First-principles data

the metal-to-metal interface of fcc Ir(111) with an interfacial H dose of 12.1 × 10¹⁴ at/cm² (layers listed bottom to top, parallel close-packed rows, the two electrodes aligned) was studied in r2SCAN meta-GGA (remark: an idealized interface), where its mean Bader net charge q of the H atoms in the interfacial layer equals -0.10 e and its closest H-Ir approach equals 1.69 Å.